Calculated properties

Formula, Symmetry, Case, Theory, Density of states N(E) averaged over approximately EF ± 0.2 eV [states/eV per atom], Average vF [10⁵ m/s], ΔE vs. the undeformed cell [meV atom⁻¹], Average in-plane stress (tensile positive) [GPa]
platinum dialuminide, "I4/mmm, #139", "biaxial ε∥ = -3%, (001) plane", r2SCAN meta-GGA, 0.211, 9.768, 27.23, -10.15